Computed values

DD-r2SCANH with spin-orbit coupling gives monoclinic LiSbS2 (C2/c) a calculated energy gap of 1.0 eV.
DFT-PBEsol predicts that double perovskite LiLa2RuO6 has a calculated energy gap of 0.5 eV.
hybrid DFT (HSE06) gives δ-tantalum(III) nitride a calculated energy gap of 0.0 eV. In the lab, it shows a band gap of 0 eV (NaCl type, a metal, no gap).
DFT (r2SCAN) predicts that rhombohedral Li3Y2AsP2 (R3m) has a calculated energy gap of 0.0 eV.
r2SCAN+U+rVV10 gives Rb2Mn(SO4)F3 (P21/c) a calculated energy gap of 2.0 eV.
DFT (r2SCAN) predicts that cubic K2NiOsO6 (Fm-3m) has a calculated energy gap of 1.3 eV.
hybrid DFT (HSE06) predicts that rhombohedral Tl3Zn2F7 (R3m) has a calculated energy gap of 4.9 eV.
DFT-PBE predicts that hexagonal CsYSe2 (P63/mmc) has a calculated energy gap of 1.9 eV.
hybrid DFT (HSE06) predicts that tetragonal barium metatantalate (P4/mmm) has a calculated energy gap of 3.7 eV. Measurements on BaTa2O6 (orthorhombic) find a band gap of 4.1 eV.
r2SCANh gives tetragonal Na2CdGeO4 (I-42m) a calculated energy gap of 3.3 eV.
r2SCANh gives monoclinic Li3Cu2O4 (C2/m) a calculated energy gap of 1.3 eV.
hybrid DFT (HSE06) gives tetragonal bismuth(III) oxybromide (P4/nmm) a calculated energy gap of 3.1 eV. In the lab, it shows a band gap of 2.6 eV (approximate value).
hybrid DFT (HSE06) gives trigonal Hf2GeO2 (P-3m1) a calculated energy gap of 0.0 eV.
hybrid DFT (HSE06) gives YSb3Se6 (R3m) a calculated energy gap of 0.7 eV.
hybrid DFT (HSE06) predicts that rhombohedral NbVF6 (R-3) has a calculated energy gap of 1.4 eV.
hybrid DFT (HSE06) predicts that rhombohedral Sr2BN2Br (R-3m) has a calculated energy gap of 3.6 eV.